Computed values

Compound	Symmetry	System	Method	Remark	Result
clean (100) surface of TiN	-	Si atom (bonded to O and 3 C) of intact adsorbed SiMe3(OMe), coverage 0.86 per nm²	PBEsol ΔSCF on r2SCAN+rVV10 geometries	not checked against measurements; the hole is probably overscreened in this small cell	core-level Si 2p3/2 binding-energy shift (relative to Si bonded to O and 3 C in gaseous SiMe3(OMe), after adding the adsorbate-free surface's work function) -0.77 eV
SiO2 on relaxed Si0.5Ge0.5(001)	-	Si atom (bonded to 2 O at 1.62 to 1.65 Å, 1 Si at 2.37 Å and 1 Ge at 2.44 Å; 1.0 Å into the Si0.5Ge0.5 from the interface) in a stack	PBEsol ΔSCF on HSE06 geometries	atoms' shifts narrowly missed their lab check; one small model of the interface; the alloy is an ordered stand-in; the frozen core made Si's shifts 12% too large in test molecules	Si 2p XPS peak shift toward higher binding energy from the average position inside the Si0.5Ge0.5 1.74 eV; initial-state contribution to the Si 2p core-level shift relative to the mean line inside the Si0.5Ge0.5 1.10 eV; core-hole screening contribution to the Si 2p shift with respect to the average line in the interior of the Si0.5Ge0.5 0.64 eV
hydroxylated wurtzite ZnO(0001) surface at a bridging OH coverage of 5.6 nm⁻²	-	band of the Mo-O stretch of O bonded to Mo (one mode per cell) at the reacting site after the step O-H* + MoO2Cl2 → O-MoO2Cl* + HCl, 1.1 nm² cell	GGA-PBEsol	such values missed their lab check in r2SCAN+rVV10; the slab has an unscreened polarization field; the product may have lower forms	ν̃_harm 989 cm-1
additional C atom in a-Ta4N5	-	in one cell, at the most stable site, with nearby atoms Ta 2.10, Ta 2.15, Ta 2.19, Ta 2.22, Ta 2.26 Å away, without zero-point energy	PBEsol on rescaled r2SCAN geometries	not checked against measurements; the glass itself settled at a site, which makes this unsure; a learned potential made the glass	solution energy at the most stable site (per atom, from diamond) 0.47 eV
α-quartz SiO2	P3_221, #154	P_Si–v_O, charge -1, C1 symmetry, local vibrational mode: the highest of 2, mostly of atoms other than the defect's P, in a phonon gap	r2SCAN meta-GGA	its lab check passed, but had no case like this	ν_harm 963 cm-1
bond scission of adsorbed CH3C(CH2)CC(CH2)CH3 that gives CH3C(CH)CC(CH2)CH3* and H* on ruthenium (10-11)	-	-	RPBE//rev-vdW-DF2	not checked against measurements	reaction energy E_rxn, non-interacting separate adsorbates -0.45 eV
Hg2Cs	Imma, #74	r2SCAN structure, axes a < b < c	r2SCAN+SOC	-	specific Sharvin conductance, (111) plane 0.236 ×10¹⁵ S/m²
surface product of WCl5 + N-H* → N-WCl4* + HCl on a-Si3N4 with 4.3 NH2 and 4.3 NH sites per square nanometer	-	reaction WCl4* + H2 → WHCl3* + HCl, 1.16 nm² cell	HSE06-D3(BJ)//r2SCAN+rVV10	not checked against measurements; its edge-sharing tetrahedra may be unusually reactive; one patch of a glass that a learned potential made; the slab has a lower form	reaction barrier from the adsorbed state 1.23 eV; apparent barrier (transition state vs. separated reactants) 1.16 eV; ΔE_rxn (separated reactants → adsorbed products) 0.66 eV; overall reaction energy, separated reactants to separated products 1.13 eV; energy cost of desorbing the volatile by-product 0.48 eV
clean Ge(001)-2×1	-	reaction SiH3CH3(g) → SiH2CH3* + H* (dissociative adsorption) at neighbouring atoms of two dimers in one row (bare Ge and bare Ge), 2.56 nm² cell	r2SCAN+rVV10	-	product-state bond length of the newly formed Si–Ge bond 2.38 Å; product-state bond length of the newly formed H–Ge bond 1.55 Å
gas-phase reaction SiMe3(NMe2) + H2O → SiMe3(OH) + HNMe2	-	-	ωB97M-V//PBE0-D3(BJ) in PySCF	not checked against measurements	298 K reaction enthalpy -44.6 kJ/mol
one Sc atom on free-standing graphene with a six-atom hole (one ring)	-	where it lands	r2SCAN+rVV10	-	q_Bader(Sc) 1.89 e; Hirshfeld spin moment of Sc 0.00 Bohr magnetons; net magnetic moment (spin) 0.01 Bohr magnetons; shortest Sc-C distance 2.28 Å
clean (001)-oriented monoclinic HfO2 surface	-	O atom (bonded to H and C, and to 2 Hf of the surface; donating an H bond to O) of intact adsorbed MeOH, coverage 0.95 per nm²	PBEsol ΔSCF on r2SCAN+rVV10 geometries	its lab check passed, but had no case like this; the surface is metastable, as it has a lower form; at best metastable, as a reacted form is lower	O 1s core-level binding energy (CLBE, from the surface's pre-adsorption vacuum level, aligned to one measured peak) 539.41 eV; ΔBE(O 1s) vs. the substrate peak 3.22 eV
atomic Br adsorbed on Mo/Si-terminated tetragonal MoSi2(110)	-	-	detailed balance with unit sticking on r2SCAN+rVV10//rev-vdW-DF2	the same calculation in rev-vdW-DF2 missed its lab check on binding energies	log₁₀ of the desorption rate coefficient in s⁻¹ at 200 °C -21.4; log₁₀ of the desorption rate coefficient in s⁻¹ at 300 °C -15.3; log₁₀ of the desorption rate coefficient in s⁻¹ at 400 °C -11.0
initially unpassivated NiAl(110) with chlorine adsorbed to an areal density of 17.3 atoms/nm²	-	0.92 nm² cell	r2SCAN+rVV10	a rebuilt layer, which a real surface needn't reach; from a provisional projection	average ICOHP of the Cl-Al bonds for added Cl coordinated to 1 Al -7.30 eV; mean chlorine–aluminum bond order (ICOBI) for added chlorine bound to 1 Al 0.92
gas-phase formation of Cu(CH3O) and HCl from CuCl and CH3OH by protonolysis	-	-	collision-limit rate theory on PW6B95-D3(BJ)//ωB97X-D3(BJ)	the same calculation in ωB97M-V missed its lab check on rates; no saddle was found, and the real rate may be far lower; the pair may be trapped as a complex	log10 of an upper limit on the rate constant (cm³ molecule⁻¹ s⁻¹) at 100 °C in the high-pressure limit -27.7; log10 of an upper limit on the rate constant (cm³ molecule⁻¹ s⁻¹) at 200 °C in the high-pressure limit -23.8; log10 of an upper limit on the rate constant (cm³ molecule⁻¹ s⁻¹) at 300 °C in the high-pressure limit -21.2; log10 of an upper limit on the rate constant (cm³ molecule⁻¹ s⁻¹) at 400 °C in the high-pressure limit -19.4
gaseous CoBr2	-	name: cobalt dibromide	ωB97M-V//ωB97X-D3(BJ)	not checked against measurements	first vertical ionization energy 10.51 eV; EA (vertical) 2.61 eV; adiabatic electron affinity E_ea 2.67 eV; anion vertical detachment energy 2.78 eV